{"formula": "the gas-phase dissociative ionization e⁻ + SeH(NHMe) → Se(NHMe) + H⁺ + 2 e⁻", "xc": "B2GP-PLYP-D3(BJ)//ωB97X-D3(BJ)", "remark": "not checked against measurements", "Eth (thermochemical, 0 K) [eV]": 16.23}
{"formula": "gas-phase dissociative electron attachment e⁻ + SiMeBr → SiMe⁻ + Br", "xc": "PBE0-D3(BJ)//ωB97X-D3(BJ)", "remark": "not checked against measurements", "Eth (thermochemical, 0 K) [eV]": 2.94}